Relaxed structures from a DFT study of C on O's site next to a vacancy of O in HfO2 (Pca21); on the O site with 4 Hf at a mean 2.18 Å and the O site with 4 Hf at a mean 2.18 Å

They can include metastable forms, forms that only their symmetry keeps from distorting, and reference structures, such as a clean host or a free molecule. Many lattices were held, and may come from another functional. Learned potentials proposed many of the starting structures, and made any amorphous part.

A supercell with the defect (1 C, 48 Hf and 94 O atoms, charge +1, net moment 1 μB), relaxed in HSE06:
143
Lattice="-5.2461 -10.0602 5.0588 -5.2461 5.0301 -10.1176 5.2461 -5.0301 -10.1176" pbc="T T T"
Hf -0.148 -1.133 -17.631
O -1.41 -4.854 -16.441
O -1.478 0.201 -16.404
O -0.714 -2.193 -15.893
Hf -2.443 -6.222 -15.165
Hf 0.183 -3.873 -15.182
Hf -2.443 -1.187 -15.156
O -3.843 -5.216 -13.926
O -1.208 -4.855 -13.911
O -3.79 -0.167 -13.89
O -1.112 0.085 -13.861
O -4.53 -7.866 -13.39
O -4.552 -2.852 -13.377
O 0.731 -2.804 -13.404
O -1.954 -2.219 -13.35
O -1.917 -7.215 -13.349
Hf -5.425 -6.182 -12.692
Hf -2.817 -8.892 -12.567
Hf -0.175 -6.218 -12.641
Hf -2.824 -3.891 -12.636
Hf 2.453 -3.874 -12.644
Hf -2.789 1.18 -12.611
Hf -0.28 -1.306 -12.532
O -1.316 -9.869 -11.402
O -4.049 -5.208 -11.395
O 1.219 -5.222 -11.38
O -1.406 -4.834 -11.387
O 3.835 -4.838 -11.37
O -4.042 -0.176 -11.358
O -1.44 0.151 -11.345
C -4.007 -10.274 -10.953
O -6.007 -7.143 -10.949
O 1.878 -2.844 -10.865
O -3.382 -7.84 -10.849
O -0.719 -7.194 -10.824
O -3.347 -2.865 -10.832
O -5.949 -2.151 -10.82
O -0.745 -2.19 -10.768
O -3.329 2.18 -10.832
Hf -2.281 -11.335 -10.153
Hf 0.174 -8.884 -10.119
Hf -5.236 -8.754 -10.061
Hf -2.46 -6.186 -10.134
Hf 2.815 -6.21 -10.09
Hf -5.095 -3.855 -10.116
Hf 0.179 -3.893 -10.099
Hf -2.511 -1.178 -10.066
Hf -5.085 1.191 -10.085
O -3.864 -5.247 -8.857
O -6.47 -4.874 -8.863
O -1.226 -4.811 -8.852
O -1.223 0.188 -8.856
O -1.317 -9.853 -8.845
O 1.406 -5.217 -8.847
O 4.037 -4.834 -8.827
O -3.864 -0.178 -8.834
O -6.483 0.188 -8.85
O -7.059 -7.303 -8.429
O -1.932 -12.205 -8.276
O -4.45 -8.005 -8.277
O 0.685 -7.892 -8.298
O 3.332 -7.194 -8.294
O -1.912 -7.115 -8.315
O -4.548 -2.871 -8.303
O 0.697 -2.869 -8.307
O -7.173 -2.181 -8.313
O -1.948 -2.158 -8.268
O -4.535 2.191 -8.281
Hf -0.16 -11.237 -7.576
Hf 2.45 -8.882 -7.585
Hf -5.415 -6.222 -7.59
Hf -0.153 -6.171 -7.584
Hf -8.047 -3.856 -7.58
Hf -2.807 -3.869 -7.579
Hf 2.447 -3.843 -7.58
Hf -5.435 -1.178 -7.582
Hf -0.191 -1.185 -7.599
Hf -2.793 1.179 -7.574
Hf -2.659 -8.725 -7.441
O -4.001 -10.224 -6.586
O -6.644 -4.88 -6.353
O 1.227 -10.255 -6.324
O -1.364 -9.887 -6.303
O -9.275 -5.225 -6.298
O -4.023 -5.245 -6.323
O 1.198 -5.215 -6.302
O -1.397 -4.832 -6.317
O -4.032 -0.223 -6.322
O -1.391 0.174 -6.328
O -0.696 -12.248 -5.788
O 1.908 -7.881 -5.783
O -5.967 -7.237 -5.819
O -0.754 -7.245 -5.841
O -8.569 -2.87 -5.79
O -3.32 -2.881 -5.765
O 1.91 -2.839 -5.793
O -5.958 -2.188 -5.781
O -0.699 -2.162 -5.769
O -3.313 -7.891 -5.709
O -3.277 2.081 -5.74
Hf -2.435 -11.262 -5.088
Hf -5.093 -8.918 -5.094
Hf 0.19 -8.883 -5.06
Hf -5.068 -3.857 -5.057
Hf -2.45 -1.176 -5.06
Hf 0.181 -13.918 -5.03
Hf -7.697 -6.196 -5.027
Hf -2.423 -6.163 -5.03
Hf 0.193 -3.832 -5.043
O -3.859 -10.266 -3.905
O -1.232 -9.858 -3.814
O -3.819 -5.206 -3.794
O -6.444 -4.858 -3.821
O -1.185 -4.844 -3.791
O -3.839 -0.186 -3.786
O -1.214 0.197 -3.793
O -9.077 -5.213 -3.724
O -1.926 -12.229 -3.301
O -4.54 -7.902 -3.297
O -7.148 -7.202 -3.248
O -1.91 -7.181 -3.238
O -4.534 -2.863 -3.248
O 0.737 -2.842 -3.231
O -1.905 -2.168 -3.246
Hf -2.803 -8.88 -2.578
Hf -5.379 -6.193 -2.571
Hf -0.161 -6.199 -2.499
Hf -2.786 -3.845 -2.509
Hf -0.178 -1.169 -2.514
O -4.016 -10.257 -1.318
O -1.412 -9.827 -1.29
O -4.003 -5.228 -1.27
O -1.404 -4.832 -1.259
O -5.891 -7.25 -0.796
O -3.318 -7.907 -0.738
O -3.338 -2.857 -0.71
O -0.712 -2.169 -0.719
Hf -2.455 -11.198 -0.04
Hf -5.046 -8.927 -0.014
Hf -2.46 -6.209 -0.006
O -3.834 -10.26 1.259
O -3.875 -5.221 1.259
O -4.548 -7.895 1.793
